Q: What does DFT-r2SCAN give for oxygen-vacancy–hydrogen complex near the interface of an amorphous SiO2 film on amorphous InGaZnO4 (1.6 angstroms inside the SiO2 (amorphous) from interface 1) (remark: one site in one model; shallow levels aren't counted; the passivant doesn't stay bonded at the defect)?
A: The thermodynamically stable charge state for all Fermi levels in the gap of amorphous InGaZnO4 is 3 e.

Q: What does DFT-HSE06 give for O-vacancy defect near the interface of an amorphous Al2O3 film on amorphous InGaZnO4 (0.4 Å deep in the a-Al2O3 layer measured from interface 2, bonded to 2 Al and 2 In) (remark: one site in one model; shallow levels aren't counted; includes a wider rearrangement of the stack; a lower structure may be missing)?
A: The thermodynamically stable charge state for all Fermi levels in the gap of amorphous InGaZnO4 is 2 e.